rubidium platinum selenide Rb₂PtSe₂ (Immm, no. 71), T = 300 K
functional: r²SCAN+rVV10
κL along a: 5.1 W/m·K
LTC along the b-axis: 1.5 W/m·K
κ_lat (c axis): 1.6 W/m·K

yttrium iodide YI₃ (R3̄, no. 148), T = 300 K
functional: r²SCAN+rVV10
κL along a: 0.92 W/m·K
LTC along the b-axis: 0.92 W/m·K
κ_lat (c axis): 0.43 W/m·K

calcium palladium fluoride CaPdF₄ (I4/mcm, no. 140), T = 600 K
functional: r²SCAN
κL along a: 2.8 W/m·K
LTC along the b-axis: 2.8 W/m·K
κ_lat (c axis): 3.6 W/m·K

rhombohedral LaOF, T = 300 K
functional: r²SCAN
lattice thermal conductivity κL: 7.1 W/m·K
lattice contribution to thermal conductivity in the isotopically pure limit: 7.1 W/m·K
lattice thermal conductivity including grain-boundary scattering (100 nm grains): 4.9 W/m·K
lattice thermal diffusivity: 3.1 mm²/s
volumetric specific heat at constant volume: 2.26 MJ/(m³ K)
heat-capacity-weighted mean anharmonic linewidth relative to frequency (%): 2.2

lanthanum tantalum nitride LaTaN₃ (Cm, no. 8), T = 300 K
functional: r²SCAN
lattice thermal conductivity κL: 7.1 W/m·K
lattice contribution to thermal conductivity in the isotopically pure limit: 7.1 W/m·K
lattice thermal conductivity including grain-boundary scattering (100 nm grains): 4.7 W/m·K
lattice thermal diffusivity: 3.1 mm²/s
volumetric specific heat at constant volume: 2.30 MJ/(m³ K)
heat-capacity-weighted mean anharmonic linewidth relative to frequency (%): 1.4

CdCl2-type NiCl2 (R-3m), at 600 K
functional: r²SCAN+U+rVV10
lattice thermal conductivity κL: 4.9 W/m·K
lattice contribution to thermal conductivity in the isotopically pure limit: 5.0 W/m·K
lattice thermal conductivity including grain-boundary scattering (100 nm grains): 4.2 W/m·K
lattice thermal diffusivity: 2.4 mm²/s
volumetric specific heat at constant volume: 2.04 MJ/(m³ K)
heat-capacity-weighted mean anharmonic linewidth relative to frequency (%): 3.1

LiYSiO₄ (P2₁/c, no. 14), T = 600 K
functional: r²SCAN
κL along a: 4.0 W/m·K
LTC along the b-axis: 3.5 W/m·K
κ_lat (c axis): 3.1 W/m·K

Ca₂MgBi₂ intermetallic (Cmc2₁, no. 36), T = 300 K
functional: r²SCAN+rVV10
lattice thermal conductivity κL: 1.2 W/m·K
lattice contribution to thermal conductivity in the isotopically pure limit: 1.2 W/m·K
lattice thermal conductivity including grain-boundary scattering (100 nm grains): 0.84 W/m·K
lattice thermal diffusivity: 0.93 mm²/s
volumetric specific heat at constant volume: 1.28 MJ/(m³ K)
heat-capacity-weighted mean anharmonic linewidth relative to frequency (%): 3.5

RbSnIO₆ (P6₃22, no. 182), T = 300 K
functional: r²SCAN
κL along a: 6.5 W/m·K
LTC along the b-axis: 6.5 W/m·K
κ_lat (c axis): 1.2 W/m·K

nickel chromium sulfide NiCr₃S₆ (R3̄, no. 148), T = 300 K
functional: r²SCAN
remark: metallic, and in good metals electrons carry most of the heat; the lattice part leaves out scattering by electrons, so may be too high
κL along a: 6.2 W/m·K
LTC along the b-axis: 6.2 W/m·K
κ_lat (c axis): 3.0 W/m·K

AgCrSnSe₂S₂ (Imm2, no. 44), T = 300 K
functional: r²SCAN
κL along a: 2.3 W/m·K
LTC along the b-axis: 2.8 W/m·K
κ_lat (c axis): 2.4 W/m·K

BaGeV₂O₈ (P3̄, no. 147), T = 300 K
functional: r²SCAN
lattice thermal conductivity κL: 2.5 W/m·K
lattice contribution to thermal conductivity in the isotopically pure limit: 2.5 W/m·K
lattice thermal conductivity including grain-boundary scattering (100 nm grains): 2.0 W/m·K
lattice thermal diffusivity: 1.2 mm²/s
volumetric specific heat at constant volume: 2.12 MJ/(m³ K)
heat-capacity-weighted mean anharmonic linewidth relative to frequency (%): 3.2